Crystal	Space group	Method	Directionally averaged hole effective mass (harmonic mean) [m0]
ZnBiAsSe	R3m	MVS	0.384